## CrGa2S4 (space group P-3m1, no. 164), 2D slab, number of layers: 1
HSE06 results
density of states within about 0.2 eV of the Fermi level: 0.051 states/eV per atom
spin polarisation near the Fermi level: -3.03 %
largest spin moment on one atom: 3.497 μB

## Mn2Fe2Co (space group R3m, no. 160)
r²SCAN results
density of states within about 0.2 eV of the Fermi level: 1.501 states/eV per atom
shear modulus (Hill average): 157.3 GPa
Young's modulus (Hill average): 403.4 GPa
elastic constant C11: 562.5 GPa
elastic constant C12: 217.3 GPa
elastic constant C13: 146.9 GPa

## LaRuIn (space group P-62m, no. 189), (10-10) face, film thickness 19.3 Å
r²SCAN results
density of states within about 0.2 eV of the Fermi level: 0.590 states/eV per atom

## Ti4Ru (space group R-3m, no. 166), (11-20) face, film thickness 8.8 Å
vdW-DF-cx results
density of states within about 0.2 eV of the Fermi level: 1.323 states/eV per atom